Calculated properties

Compound	Symmetry	System	Theory	Remark	Highest optical phonon frequency at Γ [1/cm]
InNiSn	F-43m	-	PET-OMat-S (machine-learned potential)	without LO-TO splitting	164
Li2YBiTe4	P2/m	-	PET-OMat-S (machine-learned potential)	without LO-TO splitting	201
CaGeO3 perovskite	Pnma	+0.5% uniaxial strain along [001]	PBEsol	without LO-TO splitting	749
TaAuAl	P4/nmm	-	PBEsol	without LO-TO splitting	267